Calculated properties

Task: estimate the PET-MAD-S 1.6 (machine-learned potential) result for SiGe (R3).
Answer: bulk modulus B 70 GPa

Q: What does DFT-PBEsol give for Zn3In2Si3N8 (Pm) (-1% uniaxial strain along [100])?
A: The length of lattice vector a is 5.596 Å, the unit-cell parameter b is 3.138 Å, the c is 10.49 Å, the crystallographic density D_x is 5.615 g cm⁻³, the mean nearest-neighbour (NN) spacing is 1.841 Å and the minimum first-shell coordination distance d_min of N is 1.695 Å.